According to harmonic transition-state theory on optB88-vdW//rev-vdW-DF2, the reaction SiH3N(CH3)2* → SiH2N(CH3)2* + H* on Si-terminated CoSi2(111) precovered with 9.0 Cl per nm² (1.12 nm² cell) (remark: the same calculation in rev-vdW-DF2 missed its lab check on clean surfaces' barriers; the surface itself rearranges; the layer rearranges into a higher form than its reference, and a lower one may exist; may include a further rebuilding of the surface; may be too fast, as any rise to the separated fragments isn't counted) has a log₁₀ of the forward rate constant k_f (s⁻¹) at 200 °C of 0.5, a log₁₀ of the forward rate constant k_f (s⁻¹) at 300 °C of 2.4, a log₁₀ of the forward rate constant k_f (s⁻¹) at 400 °C of 3.7 and a log10(reaction probability per collision from the gas) at 300 °C, site blocking by the layer ignored of -9.2.